First-principles data

La2SrIn (P4/mmm)
functional: HISS+SOC
average vF: 1.829 10⁵ m/s

ZnAgLi₂ (P4/mmm, no. 123), 6 GPa
functional: r2SCAN+rVV10
remark: doubtful
average vF: 9.480 10⁵ m/s